{"compound": "amorphous SiO2 with 4.1 OH per nm²", "system": "reaction O-H* + ZnEt2 → O-ZnEt* + C2H6 (ZnEt2 = diethylzinc) at a full inhibitor layer of (dimethylamino)trimethylsilane (bound by SiMe3(NMe2) + H* → SiC3H9* + C2H7N; 2.8 per nm²), 1.45 nm² cell", "method": "optB88-vdW//r2SCAN+rVV10", "remark": "not checked against measurements; one patch of a glass that a learned potential made; the slab has a lower form", "saddle-point energy relative to the isolated reactants [eV]": 0.48, "activation barrier relative to the adsorbed state [eV]": 1.18, "reaction energy from the separated reactants to the adsorbed products [eV]": -1.49, "reaction energy between isolated reactants and isolated products [eV]": -1.13}